mBEEF gives tetragonal intermetallic Nb5Ru [P4/mmm, #123] (+1.6% uniaxial strain along [100]) a density of electronic states g(E) within roughly 0.2 eV on either side of the Fermi level of 0.742 states/eV per atom, a strain energy per atom of 2.412 meV/atom and an axial stress under uniaxial loading (tensile positive) of 2.933 GPa.